Calculated properties

## CH2CH* dissociation to CH2C* + H* on the CoAl(110) surface exposing both Al and Co
optB88-vdW//rev-vdW-DF2 results
remark: the same calculation in rev-vdW-DF2 missed its lab check
ETS − EIS, with the adsorbed reactant as initial state: 0.39 eV

## TiSi (Pnma), randomly distributed Ti vacancies, Ti-site fraction 6%, overall site fraction 3.1/100
PBEsol results
typical Ti–Ti NN distance: 3.16 Å
typical nearest-neighbor distance from Ti to Si: 2.54 Å
typical Si–Si NN distance: 2.38 Å

## amorphous multicomponent oxide with In, Ga and Zn cations in a mole ratio of 3:2:1, O atom (neighbours Ga at 1.85 Å (which has 4 O), Ga at 1.90 Å (3 O), Zn at 1.91 Å (3 O); 2.63 Å from the defect) at an O vacancy holding one H (charge 0; as H on metal; the missing O was bonded to 1 Ga and 3 Zn; nearest metals Zn at 1.7 Å, Ga at 1.8 Å, Zn at 2.0 Å, In at 3.2 Å and Ga at 3.5 Å)
LAK on r2SCAN geometries results
remark: a learned potential made the glass; this form is never the stable one in HSE06
s-orbital spin population in the atom's PAW sphere: 0.005 electrons
p-orbital spin population in the atom's PAW sphere: 0.061 electrons

## beta-Si3N4 (P63/m), S substitutional on N (S_N), on N bonded to 3 Si at 1.73 Å on average, magnetization 0 μB per cell at charge +1 and 1 μB per cell at charge 0
DD-r2SCAN results
remark: one charge is never the lowest (negative U); one vibration describes it poorly; the carrier changes its orbital on the way; such barriers missed their lab check, and real ones can be far lower
Eb (Marcus), electron capture, q = +1: 0.00 eV
classical h⁺ capture barrier (CCD curve crossing, q_initial = 0): 1.10 eV
Marcus barrier for hole capture in charge state 0: 0.57 eV

## heavily antimony-doped Si3Ge (P-4m2) with 12.5% germanium-site substitution (1.5×10²¹ cm⁻³), neutral dopants arranged periodically in an ordered alloy, fixed undoped r2SCAN cell, without spin-orbit interaction
HSE06 on r2SCAN geometries results
remark: this method missed its lab check; the sampled k-points may miss some valleys
optical mass m_opt with the donors replaced by host atoms and jellium at the same free-electron count: 0.438 m0
intraband plasma frequency of the pure host at equal electron doping with a homogeneous neutralizing background: 2.18 eV

## free-standing (101) slab of tetragonal (P42/nmc) ZrO2 with 6 cation layers, indexed with a = 3.6 Å, b = 3.6 Å, c = 5.2 Å, clean slab, 2 Zr replaced by Al in the middle layers, with 1 O vacancy, per 45 Å² cell
r2SCAN+rVV10 results
remark: not checked against measurements; the doped film is only metastable; the k-mesh can miss a band edge
IP (surface with the higher vacuum level): 7.16 eV
surface ionization potential on the side where the vacuum level lies lower: 7.08 eV
electron affinity (EA) at the higher-vacuum-level face: 3.13 eV
electron affinity χ at the face with the lower vacuum level: 3.05 eV
calculated band gap (counting any surface states): 4.03 eV

## otherwise clean GaAs(111)A-2×2, reaction CH3* + H* → CH4(g) (recombinative desorption) at two bonded surface atoms (Ga-CH3 and As-H), 1.66 nm² cell
HSE06-D3(BJ)//r2SCAN+rVV10 results
remark: not checked against measurements
net reaction energy to the desorbed, separated products: -0.41 eV
reaction energy to the adsorbed products, before desorption: -0.58 eV
ΔE_des of the gaseous product: 0.17 eV

## α-cristobalite SiO2(101) slab bearing 4.9 single silanols (≡Si-OH) per square nanometer of surface, band of the Si-O stretch of OH bonded to Si (mixed with the motion of the slab's own bonds; one mode per cell) at the reacting site after the step O-H* + RuCp2 → O-Ru(C5H5)* + CpH, 1.6 nm² surface cell
rev-vdW-DF2 results
remark: not checked against measurements; the product may have lower forms
infrared band strength per cell for out-of-plane polarisation: 43 km/mol

## bare W(110) slab, HfCl4 adsorbed on a full inhibitor layer of butylphosphonic acid (bound by BuPO3H2 → PC4H10O3* + ½ H2; 5.4 per nm²), less one molecule per cell,, surface cell area 1.48 nm²
r2SCAN+rVV10 results
remark: the adsorbed precursor has a lower state, perhaps behind a barrier; the reference layer relaxed to a lower form
closest approach of the molecule's Hf to any inhibitor H atom: 3.08 Å
vertical distance of the precursor's Hf above the undisturbed layer's highest heavy atom: 1.8 Å
q_Bader of the adsorbed molecule: -0.16 e

## gas-phase dissociation InMe3(NMe3) → InMe2(NMe3) + CH3
PBE0-D3(BJ)//ωB97X-D3(BJ) results
remark: not checked against measurements
bond dissociation energy (BDE) at 0 K: 2.74 eV

## gaseous GaCl(OiPr), name: chloro(isopropoxo)gallium
ωB97M-V//ωB97X-D3(BJ) results
Ga 4s character of the orbital vacated on vertical ionization: 38 %
O 2p character of the orbital vacated on vertical ionization: 18 %
Cl 3p character of the orbital vacated on vertical ionization: 17 %
Ga 4p character of the orbital vacated on vertical ionization: 16 %
weight of the vertical-ionisation hole orbital outside the span of the occupied free-atom shells: 7 %
rms radius of the hole orbital for vertical ionization: 1.9 Å

## a-Ga-Zn-O (cation ratio Ga:Zn = 1:5), Zn atom (bonded to 4 O; 2.51 Å from the defect) at an O vacancy holding two H (charge +2; as one H on metal and a hydroxyl; the missing O was bonded to 4 Zn; nearest metals Zn at 2.1 Å, Zn at 2.2 Å, Zn at 2.3 Å, Zn at 2.8 Å and Zn at 3.7 Å)
LAK on r2SCAN geometries results
remark: such values missed their lab check; a learned potential made the glass
C_Q(⁶⁷Zn): -35.0 MHz

## Zn in place of one Ir atom 4.6 Å below the stepped Ir(211) surface
rev-vdW-DF2 results
remark: this method missed its lab check on pure metals
substitution energy of Zn for Ir relative to bulk Zn and bulk Ir: 0.12 eV

## gaseous RuMeF2, name: difluoro(methyl)ruthenium
PBE0-D3(BJ)//ωB97X-D3(BJ) results
remark: not checked against measurements; a ground state's spin is unsure
first adiabatic ionization energy: 9.55 eV

## gaseous HfO(OH), name: hydroxooxohafnium
binary-encounter-Bethe (BEB) theory on Hartree-Fock orbitals with an ωB97M-V threshold results
remark: not checked against measurements; Hartree-Fock's electronic state may differ from DFT's
50 eV total electron ionisation (EI) cross-section: 7.27 Å²
70 eV total electron ionisation (EI) cross-section: 7.72 Å²
100 eV total electron ionisation (EI) cross-section: 7.63 Å²
200 eV total electron ionisation (EI) cross-section: 6.28 Å²
500 eV total electron ionisation (EI) cross-section: 3.83 Å²
1000 eV total electron ionisation (EI) cross-section: 2.36 Å²

## Al0.25Ga0.75N with Si3N4 films on its polar faces, N atom (bonded to 3 Ga at 1.87 to 1.88 Å; 3.6 Å from the defect's centre; 0.8 Å into the Al0.25Ga0.75N from the interface at the N face (000-1) of Al0.25Ga0.75N) at a Si dangling bond (backed by three N) (charge 0; spin moment 1 μB; 1.0 Å into the amorphous Si3N4 from the interface at the N face (000-1) of Al0.25Ga0.75N) in a stack
HSE06 ΔSCF results
remark: atoms' shifts narrowly missed their lab check; one small model of the interface; the mean of any spin-split line
N 1s core-level shift relative to the mean binding energy inside defect-free Al0.25Ga0.75N: -0.77 eV

## anatase TiO2, vacancy–H complex (V_Ti–H_i), charge -3, C1 symmetry, local vibrational mode: the 2nd highest of 2, a bend or wag of H across its bond to O
r2SCAN results
mode kinetic energy fraction on the defect H: 0.90
squared amplitude of the normalised mass-weighted eigenvector on one O atom at a distance of 0.99 Å from the defect H: 0.07
angle of the mode eigenvector to the crystallographic c axis at the defect's hydrogen atom: 32 deg

## elementary step SiF(ads) + H(ads) → HF(ads) + Si(ads) on Rh(211)
harmonic transition-state theory on rev-vdW-DF2 results
remark: this method missed its lab check on barriers
lg(kf/s⁻¹) at 200 °C, site-normalised, unit coverages: -7.0
lg(kf/s⁻¹) at 300 °C, site-normalised, unit coverages: -3.5
lg(kf/s⁻¹) at 400 °C, site-normalised, unit coverages: -1.0
log10 of the reverse reaction rate per site in s⁻¹ at unit coverages and 300 °C: 10.3

## substrate-free HfO2 film 5 cation layers thick, cut parallel to the (111) plane of the cubic Fm-3m crystal, at -1.5% biaxial strain, bare, held to its symmetry
one-shot HSE06 on r2SCAN+rVV10 orbitals and geometries results
remark: not checked against measurements; keeps its phase only while its symmetry is held
γ_surf (mean of both faces, relative to the equally strained crystal): 0.83 J/m^2
total energy referenced to the zero-strain bulk monoclinic phase (space group P21/c): 474.4 meV per cation

## amorphous WO3 with 4.1 OH per nm² (a model of tungsten's native oxide), bis(ethylcyclopentadienyl)ruthenium adsorbed on a full inhibitor layer of butylphosphonic acid (bound by BuPO3H2 + OH* → PC4H10O3* + H2O; 1.4 per nm²), 1.46 nm² cell
r2SCAN+rVV10 results
remark: not checked against measurements; its electronic state is in doubt; one patch of a glass that a learned potential made
molecular E_ads, negative for exothermic adsorption: -0.95 eV

## the gas-phase ion-pair formation e⁻ + TeO2(OH)2 → TeO(OH)2⁺ + O⁻ + e⁻
PBE0-D3(BJ)//ωB97X-D3(BJ) results
remark: not checked against measurements
0 K thermochemical limit for the reaction: 10.57 eV

## a 5-atom Pd cluster on Si(111), with one CH3 on each top Si atom, lowest form found, unreacted with the surface
r2SCAN+rVV10 results
remark: this method missed its lab check; may include a change of the surface itself; an atom lies within the surface; includes the cost of raising sunken adatoms to the surface; rests on an intact structure that is metastable against reacting with the surface
binding energy per atom relative to isolated adatoms (positive = bound): -1.10 eV
single-atom removal energy, referenced to an isolated adatom on the surface: -0.13 eV

## wurtzite CdS, Si interstitial (Si_i)
DD-RSH-CAM results
remark: a further charge may be stable; a lower state may be missing; this method missed its lab check
lowest stable charge state: 0.00 e

## ZnO (space group P63mc) with 2.08% H occupancy of the O sites (8.8×10²⁰ H atoms per cm³), neutral impurities periodically arranged on sites of 3m symmetry, undoped crystal's r2SCAN cell dimensions, no spin-orbit interaction
HSE06 on r2SCAN geometries results
remark: this method missed its lab check; another form is close in energy, and other methods may prefer it
calculated doping-induced band gap change between the host-like band edges: 0.081 eV

## wurtzite AlN containing 41.7 at.% erbium relative to total cations, stress-free, Al28Er20N48 SQS supercell, one configuration
LDA results
remark: the same calculation in r2SCAN+rVV10 missed its lab check
in-plane optical dielectric constant (perpendicular to c): 5.77
ε∞ (E ∥ c): 5.92

## zircon-type HfSiO4, P substitutional on Si (P_Si), total magnetic moment 0 μB for q = -1 and 1 μB for q = -2
HISS results
remark: it has rearranged away from the named sites; one charge is never the lowest (negative U); the carrier changes its orbital on the way; from an extrapolated curve; such barriers missed their lab check, and real ones can be far lower
classical electron capture barrier at charge -1 from the configuration coordinate diagram: 0.67 eV
Eb (Marcus), electron capture, q = -1: 0.61 eV

## Co (P63/mmc), Ga on Co's site at the basal ⟨a⟩ edge dislocation, Burgers vector 1/3⟨11-20⟩, line along ⟨1-100⟩, glide plane (0001), one defect per 8.7 Å of line
RPBE results
remark: the same calculation in r2SCAN missed its lab check in other metals
defect–dislocation binding energy, positive for attraction: 0.20 eV

## a-ZrO2, one N2 molecule, guest in the most stable position of one cell, its centre 2.06 Å from the nearest atom of the empty glass, nearest guest–host pair N–O at 2.41 Å
r2SCAN+rVV10 results
remark: not checked against measurements; a learned potential made the glass; bonds of the glass change; for the intact gas, which may also react with the glass
incorporation energy relative to the isolated gas species (negative if bound): 1.07 eV
solution-energy zero-point correction ΔE_ZPE: 0.07 eV

## alpha-GaN, Ge–vacancy complex (Ge_Ga–V_Ga), charge -1, spin 1/2, about Cs symmetry, nucleus: N with 4 Ga at 1.94 to 1.98 Å, 2.97 Å from the atom with the most spin, mean of 2 alike
r2SCAN on HSE06 geometries results
¹⁴N quadrupole coupling constant e²qQ/h: -0.06 MHz
site spin magnetisation (Voronoi-cell integration): 0.038 electrons

## silver cluster (n = 6) on a monolayer WS2 support, most stable cluster geometry obtained, surface reaction not included
rev-vdW-DF2 results
remark: the same calculation in r2SCAN+rVV10 missed its lab check; the program warned about an electronic state
single-atom removal energy, referenced to an isolated adatom on the surface: 1.91 eV

## protolysis of C4H5O5⁻ in water (C4H5O5⁻ ⇌ C4H4O5²⁻ + H⁺), ligand, in any protonation state: L-malate
ωB97M-V/C-PCM//B3LYP-D4 with no outer waters and a literature proton hydration energy results
remark: the same calculation in ωB97M-V/SMD missed its lab check
acid ionization constant (pK_a) at 25 °C: 13.6

## reaction PH* → H* + P* on Ni/Si-terminated NiSi(010) (axes b < a < c)
r2SCAN+rVV10//rev-vdW-DF2 results
remark: the same calculation in rev-vdW-DF2 missed its lab check
ETS − EIS, with the adsorbed reactant as initial state: 0.21 eV